At the HSE06 level, the complex formed by a W-on-Hf substitution and a C-on-O substitution (WHf–CO) in baddeleyite-type hafnium oxide (charge -2, spin 1, on the O site with 4 Hf at a mean 2.20 Å, about C1 symmetry, nucleus: Hf with 7 O at 2.02 to 2.31 Å, 3.29 Å from the atom with the most spin) shows a net unpaired spin inside the atomic Voronoi polyhedron of 0.002 electrons and a d contribution to the site's PAW-sphere spin magnetisation of 0.002 electrons.